Simulation summary

compound  system  functional  remark  net growth per cycle (GPC) of Ni at 200 °C [atoms/nm²]
thermal ALD of Ni on Ni(111) from Ni(dmap)2, then N2H4  doses: 10 Pa for 2 s then 100 Pa for 10 s, with 5 s purges, dmap: 1-dimethylamino-2-propoxide  a mean-field microkinetic model on optB88-vdW//rev-vdW-DF2 (worse than guessing on published processes)  this model missed its lab check; the model has no sink for the precursor's carbon, so any that stays limits growth; saturation is unsure, as dense layers rebuild the surface; self-limited growth, with solid Ni3N (which is unstable to its elements at 300 °C, and so stands for an impure film) favoured; the precursor alone deposits more if its residues can form a compound  2.0